Calculated properties

PET-OMAD-S (machine-learned potential) gives Al7P2As4Sb in R3m an elastic modulus C44 of 31.28 GPa, a Poisson's ratio (Voigt–Reuss–Hill average) of 0.284, an empirically predicted hardness HV of 5.193 GPa, an aggregate compressional wave velocity VP of 5.723 km s⁻¹, a polycrystalline shear wave velocity of 3.146 km s⁻¹ and a Debye temperature from elastic constants of 367.4 K.

r2SCAN meta-GGA predicts that TiPt5P in P4/mmm has a mean atomic volume of 15.2 Å³/atom.